DFT results

DD-RSH-CAM gives Bi on As's site in Al2SbAs [P-4m2] (an ordered alloy) a dNN(Bi–Al) at q = 0 of 2.69 angstrom and a displacement of Bi from the lattice site in charge state 0 of 0.00 angstrom.